Simulation summary

With DFT (r2SCAN), we obtain for trigonal CaCu<sub>2</sub>S<sub>2</sub> [P-3m1, #164] a bulk modulus of 83 GPa.
With DFT (r2SCAN), we obtain for the (100) surface of BaOs4Sb12 [Im-3] a surface energy of 0.89 J/m2.